DFT results

Calculations on triclinic ScInTeS5 in P1 (in the InGaTeS5 lattice) with DFT-r2SCAN yield an average electron effective mass of 0.92 m_0.

With DFT-PBEsol, we obtain for tetragonal TiMn2Fe5 in I4/mmm (+3% biaxial (001) strain at constant perpendicular cell length) (remark: doubtful: it relaxed to a cell whose proportions differ from the given one's by over 8%) a density of electronic states g(E) within roughly 0.2 eV on either side of the Fermi level of 1.083 states/eV per atom, a spin polarisation of the electronic states near the Fermi level of -5.02 %, a maximum site-projected spin moment of 1.834 μ_B, a strain energy Es of 27.41 meV atom⁻¹ and a mean biaxial stress (tension positive) of 12.46 GPa.

With DFT-r2SCAN, we obtain for monoclinic Al4Ta3NbO16 in C2 an average volume per atom of 10.1 Å³/atom.

With DFT-PBEsol, we obtain for trigonal NaInTiF6 in P312 an elastic stiffness coefficient c33 of 25.16 GPa, an elastic stiffness coefficient c44 of 10.01 GPa, a ν (Hill average) of 0.354, a speed of sound (longitudinal, polycrystalline) of 3.331 km s⁻¹, a transverse elastic wave velocity in the polycrystal of 1.581 km s⁻¹ and a Debye characteristic temperature from elastic data of 206.4 K.

Calculations on cubic Ca8Co in Fm-3m (-0.75% [110] uniaxial strain) with vdW-DF-C09 (remark: doubtful) yield a density of electronic states g(E) within roughly 0.2 eV on either side of the Fermi level of 0.681 states/eV per atom.

With PET-OMAD-S (machine-learned potential), we obtain for cristobalite-type germanium dioxide in P41212 (+2% [100] uniaxial strain) a strain energy Es of 0.710 meV atom⁻¹ and a σ (uniaxial, tension positive) of 0.797 GPa.

Calculations on rhombohedral In2PbFeCl6 in R-3 (-0.8% [11-20] uniaxial strain) with DFT-PBEsol (remark: doubtful) yield a density of electronic states g(E) within roughly 0.2 eV on either side of the Fermi level of 0.762 states/eV per atom.

Calculations on tetragonal RhCo2Ru2Al5 in P4/mmm with DFT-r2SCAN yield a B0 of 209 GPa.

With PBEsol+SOC, we obtain for tetragonal CoAu4Mg3 in I4/mmm a magnetic moment of 0.20 μB per atom.

Calculations on monoclinic Sb2Ga2SSe5 in Cm (+0.75% [001] uniaxial strain) with HSE06+D3 yield a computed smallest direct gap of 1.151 eV, a strain energy Es of 0.202 meV atom⁻¹ and a σ (uniaxial, tension positive) of 0.434 GPa.

Calculations on tetragonal MgHg2ZnTe4 in P-4m2 with DFT-HSE06 yield an elastic stiffness coefficient c33 of 54.33 GPa, an elastic stiffness coefficient c44 of 22.04 GPa, a ν (Hill average) of 0.324, a speed of sound (longitudinal, polycrystalline) of 3.177 km s⁻¹, a transverse elastic wave velocity in the polycrystal of 1.621 km s⁻¹ and a Debye characteristic temperature from elastic data of 168.2 K.

Calculations on monoclinic C4H7BrINTe2 in Cc with DFT-HSE06 (remark: doubtful) yield an average electron effective mass of 3.99 m_0.